DFT results

Formula, Theory, Si-Br separation at the saddle point for the dissociating bond [Å], "Absolute value of the transition-state imaginary frequency, frozen slab [cm^-1]", net atomic Bader charges summed over the adsorbate in the transition state [e], ΔE_ZPE‡ for the forward reaction [eV]
the reaction SiBr3CH3* → SiBr2CH3* + Br* on Si-terminated C49-TiSi2(021) (axes a < c < b), rev-vdW-DF2, 2.59, 70, -0.34, -0.03
"Br atom transfer from adsorbed SiBr2I2 to the Si-terminated (112) surface of tetragonal WSi2, leaving SiBrI2*", rev-vdW-DF2, 3.33, 22, -1.01, 0.00